Simulation summary

r²SCAN predicts that monoclinic Rb3KCa2Pb2 in Pm has an average distance from the Ca site to its 2 nearest neighbors of 3.137 Å.